DFT results

* ordered Ga$_{0.25}$Al$_{0.75}$N (Amm2, No. 38), -1% biaxial strain in the (001) plane: PET-OMAD-S (machine-learned potential) energy relative to the unstrained cell 1.847 meV/atom, mean in-plane stress, positive in tension -2.796 GPa
* Ga3AlP4 (P-4m2), -0.75% biaxial strain in the (001) plane: PBEsol energy relative to the unstrained cell 1.128 meV/atom, mean in-plane stress, positive in tension -1.054 GPa
* β-HgS (F-43m), -0.5% uniaxial strain along [001]: r²SCAN energy relative to the unstrained cell 0.036 meV/atom, uniaxial stress, positive in tension -0.094 GPa
* Bi$_{2}$Ca$_{2}$SSr$_{2}$ (I4/mmm, No. 139), -4.5% uniaxial strain along [001], other dimensions held: AM05 energy relative to the unstrained cell 19.95 meV/atom, uniaxial stress, positive in tension -4.529 GPa
* As$_{5}$In$_{6}$N (P31m, No. 157), +1% biaxial strain in the (10-10) plane: GFN1-xTB (tight binding) energy relative to the unstrained cell 1.257 meV/atom, mean in-plane stress, positive in tension 0.802 GPa
* LiNbO3-type zinc metatitanate, -4.5% uniaxial strain along [0001], other dimensions held: r²SCAN energy relative to the unstrained cell 18.81 meV/atom, uniaxial stress, positive in tension -13.52 GPa
* AlGa$_{3}$InN$_{5}$ (R3m, No. 160), +0.8% biaxial strain in the (0001) plane: PBEsol energy relative to the unstrained cell 1.812 meV/atom, mean in-plane stress, positive in tension 2.992 GPa
* CaO$_{6}$SnY$_{2}$ (R3, No. 146), +4.5% biaxial strain in the (10-10) plane, other dimensions held: r2SCAN+rVV10 energy relative to the unstrained cell 48.61 meV/atom, mean in-plane stress, positive in tension 11.48 GPa
* AlBiSe (P2$_{1}$/m, No. 11), +2.4% uniaxial strain along [010], other dimensions held: rVV10 energy relative to the unstrained cell 3.432 meV/atom, uniaxial stress, positive in tension 1.456 GPa
* F$_{8}$MgNbO$_{2}$V (Cm, No. 8), +2.4% uniaxial strain along [100]: BEEF-vdW energy relative to the unstrained cell 0.991 meV/atom, uniaxial stress, positive in tension 1.082 GPa
* AgS$_{4}$Sn$_{2}$Y (P2/m, No. 10), +2% uniaxial strain along [001], other dimensions held: PBEsol energy relative to the unstrained cell 3.279 meV/atom, uniaxial stress, positive in tension 2.327 GPa
* GeSe2 (I-42d), -1.5% biaxial strain in the (110) plane: rVV10 (remark: doubtful: it relaxed to a cell whose proportions differ from the given one's by over 8%) energy relative to the unstrained cell 1.842 meV/atom, mean in-plane stress, positive in tension -0.688 GPa
* monoclinic yttrium sesquioxide, +2.25% shear strain between [100] and [010]: SOGGA energy relative to the unstrained cell 2.059 meV/atom, shear stress 2.186 GPa
* Ca2Mg2Au4AlGa (C222), -4.5% biaxial strain in the (010) plane: PET-OMat-S (machine-learned potential) energy relative to the unstrained cell 18.06 meV/atom, mean in-plane stress, positive in tension -3.206 GPa
* zirconium monotelluride (ZrTe) (P4/nmm, No. 129), +1.2% biaxial strain in the (001) plane: HSE06+D3(BJ) energy relative to the unstrained cell 4.970 meV/atom, mean in-plane stress, positive in tension 2.867 GPa
* monoclinic indium(II) selenide (C2/m, No. 12), +3.38% shear strain between [010] and [100]: r2SCAN+D3(BJ) energy relative to the unstrained cell 2.366 meV/atom, shear stress 0.832 GPa